Compound & Symmetry & Method & Cell volume per atom [A^3/atom] \\
\hline
tetragonal CsLiMgS2 & #119 & PET-OMAD-S (machine-learned potential) & 23.9 \\